[r2SCAN+rVV10//rev-vdW-DF2] reaction Ir(Me-amd)* → Ir* + Me-amd* on Si-terminated IrSi(011) (axes b < a < c), Me-amd: N,N'-dimethylacetamidinate (remark: this method puts whole depositions too far uphill): ΔE_rxn (species adsorbed separately) = 0.40 eV
[r2SCAN+rVV10 on rev-vdW-DF2 geometries] bare Mo(110) surface, ordered monolayer of the alcohol C18H38O (R-OH → RO* + ½ H2, R = octadecyl), packing density 4.77 molecules/nm², 1 per supercell (remark: this kind of calculation missed its lab check; such changes were mostly too negative): ΔWF upon coating = -2.21 eV
[r2SCAN-D4//ωB97X-D3(BJ)] the gas-phase ion-pair formation e⁻ + SiMe → Si⁺ + CH3⁻ + e⁻ (remark: not checked against measurements): thermodynamic threshold energy at 0 K = 11.25 eV
[rev-vdW-DF2] the reaction AlClF2* → AlClF* + F* on Al-terminated Al3Ta(110): transition-state Al–F bond length for the bond being broken = 2.60 Å, imaginary frequency of the transition state (magnitude, rigid slab) = 117 1/cm, net charge on the adsorbate at the saddle point (Bader partitioning) = -1.32 e, zero-point vibrational energy correction to the forward reaction barrier = -0.03 eV